{"compound": "wurtzite zinc(II) oxide", "space_group": "P63mc", "system": "O monovacancy (V_O), charge +1, spin 1/2, about C3v symmetry, nucleus: Zn with 4 O at 1.96 to 2.01 Å, 5.26 Å from the atom with the most spin, mean of 3 alike", "method": "DD-PBE0 on HSE06 geometries", "remark": "this charge is never the stable one; the isotropic part lacks core polarization", "⁶⁷Zn Fermi contact parameter a [MHz]": 2.28, "axial component (A∥ − A_iso)/2 of the ⁶⁷Zn hyperfine tensor [MHz]": 0.25}
{"compound": "IGZO (InGaZnO4)", "space_group": "P2/m", "system": "F on the O site complexed with F at an interstitial site (F_O–F_i), Ga and Zn ordered in rows, charge +1, spin 1/2, on the O site with 2 Ga and 2 Zn at a mean 1.99 Å, about C1 symmetry, nucleus: Zn with 5 O at 1.96 to 2.13 Å, 2.13 Å from the atom with the most spin", "method": "r2SCAN on HSE06 geometries", "remark": "the isotropic part lacks core polarization", "⁶⁷Zn Fermi contact parameter a [MHz]": -21.8, "axial component (A∥ − A_iso)/2 of the ⁶⁷Zn hyperfine tensor [MHz]": 1.79}